Calculated properties

HSE06 hybrid DFT run on WNi8 in I4/mmm, +2.4% uniaxial strain along [100], other dimensions held finished: theoretical energy band gap = 0.00 eV
HISS run on V₂Au intermetallic in C2/m, no. 12, +0.5% equibiaxial strain in (100) finished: theoretical energy band gap = 0.00 eV
HSE06 hybrid DFT run on Pb₂GeS₃ in Amm2, no. 38, using the Pb₂SnS₃ cell parameters finished: theoretical energy band gap = 1.66 eV
r2SCAN meta-GGA run on LaAu2Sn in R-3m finished: theoretical energy band gap = 0.00 eV